First-principles data

pyrochlore Ti₂Bi₂O₇
functional: G0W0 with spin-orbit coupling
calculated E_g: 3.6 eV
measured: band gap = 2.8 eV (pyrochlore, approximate)